Simulation summary

compound & system & method & remark & result \\
\hline
Σ11 CSL symmetric tilt boundary in fcc Ir (GB plane (113), rotation axis [1$\bar{1}$0]) & - & LAK + Landauer transport & the same calculation in r2SCAN missed its lab check & resistance-area product 0.300 fΩ m²; electron reflection coefficient R (mean) 37.6 %; Landauer conductance per unit area 1.252 ×10¹⁵ S/m² \\
amorphous hydrogenated silicon carbonitride (a-SiCN:H) containing 21 at.% hydrogen (Si$_{46}$N$_{32}$C$_{26}$H$_{28}$ model) & reaction Si-H + NH3 → Si-NH2 + H2 of one molecule with one Si-H bond, minimum from a search over such bonds & PBE0-D3(BJ) on r2SCAN+rVV10 geometries & barely checked against measurements; the glass is a bond-switching model; this glass's gap and easiest reactions may be those of defects; probably about 0.2 eV too low, to judge by coupled cluster on molecules & E(TS) − E(free molecule) − E(empty glass) 0.47 eV \\
amorphous In-Ga-Zn oxide (In:Ga:Zn = 2:2:1) & O atom (bonded to 1 In and 2 Ga; 3.35 Å from the defect) at interstitial H (charge +1; as a hydroxyl; nearest metals Ga at 2.3 Å, Zn at 2.6 Å, Ga at 2.9 Å, In at 3.1 Å and Ga at 3.2 Å) & DFT (r2SCAN) & such values missed their lab check; a learned potential made the glass; includes a lasting rearrangement of the glass & ¹⁷O C_Q 5.92 MHz; asymmetry parameter η of the electric field gradient tensor 0.59 \\
the reaction (CH3)3CN* + O* → CH3C(CH2)(CH3)N* + OH* on Mo(110) & - & r2SCAN+rVV10//rev-vdW-DF2 & the same calculation in rev-vdW-DF2 missed its lab check & activation energy E$_a$ (reference: reactants adsorbed separately) 1.62 eV \\